Task: estimate the LDA result for a parallel bilayer of MgCl2 on GaS midway between AbbA BcA and AbbA CaB stacking (sites lettered from the bottom, anions in capitals, strained to a common lattice) (remark: not checked against measurements).
Answer: energy measured from the AbbA BcA stacking sequence 10.11 meV per unit cell, d_int (distance between the layers' facing atomic planes) 3.147 Å and potential step (top vacuum minus bottom vacuum) 102.3 mV

Task: estimate the r2SCAN+rVV10 result for a bilayer of HfSSe (Se-Hf-S from the bottom) on GaSe in AbbA AbC stacking (sites lettered from the bottom, anions in capitals, strained to a common lattice) (remark: not checked against measurements).
Answer: energy measured from the AbbA BcA stacking sequence 71.11 meV per unit cell, d_int (distance between the layers' facing atomic planes) 3.840 Å and potential step (top vacuum minus bottom vacuum) -28.5 mV

Task: estimate the rev-vdW-DF2 result for a bilayer of PtSSe (Se-Pt-S from the bottom) on GaS in AbbA AbC stacking (sites lettered from the bottom, anions in capitals, strained to a common lattice) (remark: not checked against measurements; sensitive to the choice of valence shells).
Answer: energy measured from the AbbA BcA stacking sequence 65.50 meV per unit cell and d_int (distance between the layers' facing atomic planes) 3.785 Å

Q: What does r2SCAN+rVV10 give for a bilayer of SnSSe (S-Sn-Se from the bottom) on GaSe with its upper layer shifted 5/12 of the cell's long diagonal from AbbA AbC stacking (sites lettered from the bottom, anions in capitals, strained to a common lattice, AbbA BcA is at 1/3) (remark: not checked against measurements)?
A: The energy measured from the AbbA BcA stacking sequence is 9.89 meV per unit cell, the d_int (distance between the layers' facing atomic planes) is 3.217 Å and the potential step (top vacuum minus bottom vacuum) is 213.6 mV.